DFT results

## lithium fluoride (LiF) in No. 225, under [111] uniaxial tensile stress
r2SCAN meta-GGA results
remark: past the first instability in r2SCAN
stiffness of the softest long-wavelength acoustic mode at a tensile strain of 17.5%: -4.9 GPa
stiffness of the softest long-wavelength acoustic mode at a tensile strain of 20%: -7.6 GPa
stiffness of the softest long-wavelength acoustic mode at a tensile strain of 22.5%: -14.4 GPa
stiffness of the softest long-wavelength acoustic mode at a tensile strain of 25%: -19.0 GPa
stiffness of the softest long-wavelength acoustic mode at a tensile strain of 40%: -39.4 GPa